zinc-blende SiGe [F-43m], B on Si's site next to a vacancy of Si, an ordered alloy, net spin 0 μB at charge +1 and 1 μB at charge 0 by DD-r2SCAN (remark: the same atoms are lower as another defect; such values missed their lab check) => energy released on relaxing charge state +1 from the equilibrium geometry of charge state 0 to its own 0.10 eV, Huang–Rhys factor for lattice relaxation after the charge-state change 0 → +1, evaluated in charge state +1 10, effective vibrational energy ħΩ of the charge +1 state along the +1/0 configuration coordinate 10 meV, energy released on relaxing charge state 0 from the equilibrium geometry of charge state +1 to its own 0.08 eV, Huang–Rhys factor for lattice relaxation after the charge-state change +1 → 0, evaluated in charge state 0 8.9, effective vibrational energy ħΩ of the charge 0 state along the +1/0 configuration coordinate 9 meV
second transition state in the aqueous cleavage of the Hf-N bond of HfF3-NH2 (a cluster model of the oxidised surface of a nitride of Hf) by HF with H3O⁺, 3 further explicit waters, etchant at 1 mol/L, its parts already together, a path on which the metal first binds the new group; at this point: Hf-N breaks and 2 H transfers by ωB97M-V/SMD//B3LYP-D4 => Hf-N Wiberg bond order (bond to the leaving group) 0.12, q_IAO(central Hf) 1.90 e, intrinsic atomic orbital (IAO) charge of the departing nitrogen -0.84 e
indium gallium oxide (amorphous, 1 In per 5 Ga), O atom (neighbours Ga at 1.78 Å (which has 4 O), Ga at 1.78 Å (4 O)), defect-free, quenched sample 6, 1 eV broadening, energy scale calibrated to ZnO's measured peak by r2SCAN with half a core hole (remark: such values missed their lab check; a learned potential made the glass) => onset energy of the oxygen K-edge NEXAFS spectrum at the 0.25 Mb level 531.85 eV, centre of gravity of the oxygen K-edge X-ray absorption spectrum over 528–548 eV 538.83 eV, oxygen K-edge absorption peak energy (1st of 3 peaks) 534.4 eV, O K-edge XAS peak position (peak 2 of 3) 536.3 eV, photon energy at the 3rd of 3 O K-edge absorption maxima 538.2 eV
monoclinic gallia, Ir_Ga center, octahedral Ga site, neutral, 1e20 defects/cm³ by r2SCAN + T-matrix and Boltzmann transport (remark: this method missed its lab check) => mean phonon-defect scattering rate τ⁻¹ at 1.5 THz from the mass perturbation VM alone 2.0 ns⁻¹, mean phonon-defect scattering rate τ⁻¹ at 2 THz from the mass perturbation VM alone 12 ns⁻¹, mean phonon-defect scattering rate τ⁻¹ at 3 THz from the mass perturbation VM alone 90 ns⁻¹, mean phonon-defect scattering rate τ⁻¹ at 4 THz from the mass perturbation VM alone 53 ns⁻¹, mean phonon-defect scattering rate τ⁻¹ at 6 THz from the mass perturbation VM alone 27 ns⁻¹